First-principles data

At the ωB97M-V/SMD//B3LYP-D4 level, the transition state in the aqueous cleavage of the Ge-H bond of Ge(GeH3)(SiH3)2-H (a cluster model of SiGe) by HF (3 further explicit waters, etchant at 1 mol/L, direct path with no adduct; at this point: Ge-F forms, Ge-H breaks and H transfer) shows a Wiberg bond order between the central Ge and the leaving H of 0.45, an intrinsic atomic orbital partial charge on the central germanium atom of 0.19 e, an IAO atomic charge on the departing H atom of -0.21 e and a Wiberg bond index (WBI) for the incipient Ge–F bond of 0.25.